LDA run on Ti3MoSi2 [Fmm2, orthorhombic] finished: density of states within about 0.2 eV of the Fermi energy = 0.786 states/eV per atom
PBEsol run on CrPt2Ni2 [C2/m, monoclinic], in the unit cell of WPt2Ni2 finished: density of states within about 0.2 eV of the Fermi energy = 1.342 states/eV per atom, near-EF spin polarization = 31.47 %, highest spin magnetic moment among all atomic sites = 1.433 Bohr magnetons
HSE12s run on YCoZnAl2 [I4mm, tetragonal] finished: density of states within about 0.2 eV of the Fermi energy = 0.525 states/eV per atom
r2SCAN run on Ni5Ag [P4/mmm, tetragonal], in the unit cell of Pd5Ag (remark: doubtful: a control may not isolate what it is meant to, or may not be quite as described) finished: density of states within about 0.2 eV of the Fermi energy = 0.991 states/eV per atom, near-EF spin polarization = -65.59 %, highest spin magnetic moment among all atomic sites = 0.864 Bohr magnetons
PBEsol run on CaCu2Ga3 [P6/mmm] finished: density of states within about 0.2 eV of the Fermi energy = 0.257 states/eV per atom, GH = 54.89 GPa, Hill-averaged Young's modulus = 135.9 GPa, c11 = 144.0 GPa, c12 = 50.74 GPa, c13 = 48.45 GPa
r2SCAN run on MnFe2Ni [I4/mmm, tetragonal], +2% equibiaxial strain in (001), other strain components zero (remark: doubtful: it relaxed to a cell whose proportions differ from the given one's by over 8%) finished: density of states within about 0.2 eV of the Fermi energy = 0.780 states/eV per atom, mean carrier speed at the Fermi energy = 3.620 10⁵ m/s, near-EF spin polarization = -61.39 %, highest spin magnetic moment among all atomic sites = 3.610 Bohr magnetons, strain energy = 10.71 meV/atom, average in-plane normal stress (+ tensile, − compressive) = 6.556 GPa
HSE06 run on MgScCu [P-62m] finished: density of states within about 0.2 eV of the Fermi energy = 0.679 states/eV per atom
BEEF-vdW run on Mg2AgZn2Hg [C2/m, monoclinic] finished: density of states within about 0.2 eV of the Fermi energy = 0.295 states/eV per atom
PBEsol run on HfMg5 [Cmmm, orthorhombic] finished: density of states within about 0.2 eV of the Fermi energy = 0.655 states/eV per atom
optB88-vdW run on Ge3C [R3m, rhombohedral], -0.75% [11-20] uniaxial strain finished: density of states within about 0.2 eV of the Fermi energy = 0.135 states/eV per atom
HSE06 run on BaNi2Si2N [I4/mmm, tetragonal] finished: density of states within about 0.2 eV of the Fermi energy = 0.279 states/eV per atom, GH = 53.94 GPa, Hill-averaged Young's modulus = 141.2 GPa, c11 = 163.0 GPa, c12 = 85.13 GPa, c13 = 100.0 GPa
LDA run on dinickel germanide (Ni2Ge) [P63/mmc, hexagonal], +1% equibiaxial strain in (11-20), other strain components zero finished: density of states within about 0.2 eV of the Fermi energy = 0.626 states/eV per atom
LDA run on La2NiSb [Amm2] finished: density of states within about 0.2 eV of the Fermi energy = 1.007 states/eV per atom, mean carrier speed at the Fermi energy = 2.081 10⁵ m/s
WC run on ZrAlC [P4/nmm, tetragonal] finished: density of states within about 0.2 eV of the Fermi energy = 0.324 states/eV per atom
PBEsol run on PtPdCu2 [Fm-3m, cubic] finished: density of states within about 0.2 eV of the Fermi energy = 1.250 states/eV per atom, mean carrier speed at the Fermi energy = 2.323 10⁵ m/s, GH = 40.07 GPa, Hill-averaged Young's modulus = 112.9 GPa, c11 = 213.1 GPa, c12 = 202.4 GPa
optPBE-vdW run on Ti2AlSn [I-4m2, tetragonal] finished: density of states within about 0.2 eV of the Fermi energy = 0.703 states/eV per atom, mean carrier speed at the Fermi energy = 3.140 10⁵ m/s